Simulation summary

a-SiO₂ after densification, reaction Si-O + HCl → Si-Cl + H-O of one molecule with one Si-O bond, in the reactant complex for cleavage of one typical Si–O bond (length 1.63 Å, Si–O–Si angle 124°, Si center bound to 4 O, departing O to 2 Si)
functional: r2SCAN+rVV10
remark: the glass is a bond-switching model
distance between the attacked Si and the leaving O: 1.62 Å
distance from the molecule-derived Cl to the attacked Si site: 3.36 Å
distance between the Cl of the molecule and the transferred H: 1.30 Å
distance between the leaving O and the transferred H: 3.01 Å

cubic yttrium(III) oxide, Bi_Y, charge -3, spin 1/2, on the Y site with 6 O at a mean 2.28 Å, about C1 symmetry, nucleus: O with 4 Y at 2.23 to 2.33 Å, 3.49 Å from the atom with the most spin
functional: HSE
remark: this charge is never the stable one
isotropic ¹⁷O hyperfine constant A_iso: -13.2 MHz
anisotropic ¹⁷O hyperfine coupling constant b (A∥ = a + 2b): -3.15 MHz
¹⁷O quadrupole coupling constant: -1.19 MHz
asymmetry parameter of the electric-field-gradient (EFG) tensor: 0.41
site spin magnetisation (Voronoi-cell integration): 0.037 electrons
s-orbital spin population in the atom's PAW sphere: 0.002 electrons

NH₂/NH-terminated β-Si₃N₄(0001) (6.0 and 6.0 nm⁻², respectively), reaction N-Ti(NH2)(NMe2)2* + NH3 → N-Ti(NH2)2(NMe2)* + HNMe2 (co-reactant's ligand exchange; following N-H* + Ti(NMe2)4 → N-Ti(NMe2)3* + HNMe2 and then N-Ti(NMe2)3* + NH3 → N-Ti(NH2)(NMe2)2* + HNMe2; the grafted Ti is bonded to one NH of the surface), 1.50 nm² surface cell
functional: r2SCAN+rVV10
E_HOMO − E_vac of the slab before the reaction step: -4.38 eV
pre-reaction slab LUMO (vs. vacuum): -1.27 eV
μ_z(TS) − μ_z(initial surface) per cell with z pointing out of the surface: 0.14 e Å

c-silicon, Be_Si, charge -1, spin 1/2, about Cs symmetry, nucleus: Si with 4 Si at 2.36 to 2.37 Å, 2.36 Å from the atom with the most spin, mean of 2 alike
functional: PBEsol on HSE06 geometries
remark: probably depends on the cell's size; the isotropic part lacks core polarization
isotropic part of the ²⁹Si hyperfine tensor: -1.76 MHz
axial component b of the ²⁹Si hyperfine tensor (A∥ = a + 2b): -2.17 MHz

initially bare (110) surface of rutile SnO₂ after exchanging 4.7 oxygen atoms per square nanometer for 2 fluorine atoms apiece, surface unit cell of 1.29 nm²
functional: RPBE//r2SCAN+rVV10
remark: sensitive to the slab's thickness
change in the vacuum level from the unmodified surface, with potentials aligned deep in the slab: 1.65 eV

[TeO₂F(OH)]²⁻ dianion in the aqueous phase, sawhorse structure, 2S + 1 = 1
functional: B3LYP-D4/C-PCM with no outer waters
Te–F bond length: 2.235 Å
bond distance between tellurium and the oxo oxygen: 1.883 Å
Te–OH bond length: 2.134 Å

amorphous In-Zn oxide (In:Zn = 5:1), O atom (bonded to 4 In; 3.10 Å from the defect) at an O vacancy holding one H (charge +1; as H on metal; the missing O was bonded to 3 In; nearest metals In at 2.0 Å, In at 2.0 Å, In at 2.2 Å, Zn at 3.3 Å and In at 3.6 Å)
functional: HSE06 on r2SCAN geometries
remark: such values missed their lab check; a learned potential made the glass
¹⁷O quadrupole coupling C_Q (eQV_zz/h): -2.08 MHz

V-for-Ta substitution in amorphous Ru₃₇Ta₃₇N₂₆, site-averaged
functional: PBEsol on r2SCAN geometries
remark: not checked against measurements; a learned potential made the glass; only 1 site gave a value; sites were chosen for an easy hop of the host's atom
binding energy with an adjacent tantalum vacancy, positive when binding is favorable: -0.14 eV
activation energy of the vacancy hop relative to that of Ta itself (difference in barriers minus vacancy binding): -0.29 eV

Cu(111) (clean surface), C atom (in C4O4W; bonded to O and W; one of 2 alike) of the adsorbed product of the step W(CO)5* → W(CO)4* + CO* (earlier: W(CO)6 dissociates at its bond to CO), adsorbate coverage of 1.14 per nm²
functional: r2SCAN on r2SCAN+rVV10 geometries
remark: the product may have lower forms
ground-state q_Bader(C): 0.82 e
Bader charge on core-ionised C, counting the hole's positive charge: 0.17 e
gain in QTAIM electron population of the adsorbate due to the core hole (exaggerates the charge transfer): 0.87
difference between the highest and lowest initial-state C 1s shifts of like atoms: 0.07 eV

gaseous NiBr, name: nickel monobromide
functional: G0W0@ωB97X-D3(BJ)//ωB97X-D3(BJ)
remark: not checked against measurements
vertical ionization energy from occupied level 1 (counted from the HOMO, degenerate levels as one): 9.0 eV
vertical ionization energy from occupied level 2 (counted from the HOMO, degenerate levels as one): 9.0 eV
vertical ionization energy from occupied level 3 (counted from the HOMO, degenerate levels as one): 9.1 eV
vertical ionization energy from occupied level 4 (counted from the HOMO, degenerate levels as one): 9.4 eV
vertical ionization energy from occupied level 5 (counted from the HOMO, degenerate levels as one): 9.7 eV
vertical ionization energy from occupied level 6 (counted from the HOMO, degenerate levels as one): 10.7 eV

the reaction CH3CH* → CH2CH* + H* on Si-terminated HfSi(210) (axes b < c < a)
functional: optB88-vdW//rev-vdW-DF2
remark: the same calculation in rev-vdW-DF2 missed its lab check
activation barrier relative to the adsorbed reactant: 0.82 eV

missing Si atom near the SiO₂/4H-SiC(11-20) interface, 4-fold C-coordinated site in 4H-SiC, 3.8 Å away from interface 1
functional: r²SCAN
remark: one site in one model; a metastable level in HSE06; the defect moves or rebonds away from this site; the same calculation in HSE06 missed its lab check
thermodynamic charge-state transition energy (+1/-1) measured from the valence band top of 4H-SiC: 1.43 eV